crystal	space group	method	result
LiTaN2	I-42d	HSE06 hybrid DFT	theoretical smallest direct gap 3.468 eV
rhombohedral Lu2GaTe	R-3m	r2SCAN meta-GGA	density of states within about 0.2 eV of the Fermi level 0.337 states/eV per atom; mean Fermi velocity 6.263 10⁵ m/s; Drude plasma energy (mean over directions) 3.647 eV; Drude plasma energy (in the basal plane) 4.258 eV; Drude plasma energy (along c) 1.908 eV; resistivity times mean free path, ρλ (mean over directions) 22.96 10⁻¹⁶ Ω m²